{"formula": "Sc4InN5", "sg": "Immm", "xc": "PET-OMAD-S (machine-learned potential)", "shear modulus (VRH average) [GPa]": 135.1, "Hill Young's modulus EH [GPa]": 329.8, "isotropic Poisson ratio (VRH)": 0.220, "isotropic aggregate VP [km s⁻¹]": 8.431, "polycrystalline shear wave velocity [km s⁻¹]": 5.050, "Debye temperature ΘD from the average sound velocity [K]": 738.5}
{"formula": "KNaYScTe4", "sg": "P2/m", "xc": "DFT-LDA", "remark": "doubtful", "electron effective mass [m₀]": 0.50}